{"formula": "NaBiCu2F8", "sg": "I422", "xc": "constrained RPA (on r2SCAN's bands without spin)", "energy needed to transfer an electron from one ion to another, normalized by its orbitals' broadening from hopping": 14.71, "correlation strength U/W of the frontier d bands from constrained RPA": 13.32, "U_cRPA (frontier d bands) [eV]": 5.6}
{"formula": "V4S9Br4", "sg": "P4/nmm", "xc": "constrained RPA (on r2SCAN's bands without spin)", "energy needed to transfer an electron from one ion to another, normalized by its orbitals' broadening from hopping": 2.38, "correlation strength U/W of the frontier d bands from constrained RPA": 2.98, "U_cRPA (frontier d bands) [eV]": 1.8}
{"formula": "eriochalcite (CuCl2·2H2O)", "xc": "constrained RPA (on PBEsol's bands without spin)", "energy needed to transfer an electron from one ion to another, normalized by its orbitals' broadening from hopping": 8.35, "correlation strength U/W of the frontier d bands from constrained RPA": 8.17, "U_cRPA (frontier d bands) [eV]": 2.7}
{"formula": "CuBrCl", "sg": "Cmc21", "xc": "constrained RPA (on PBEsol's bands without spin)", "energy needed to transfer an electron from one ion to another, normalized by its orbitals' broadening from hopping": 2.49, "correlation strength U/W of the frontier d bands from constrained RPA": 2.24, "U_cRPA (frontier d bands) [eV]": 2.1}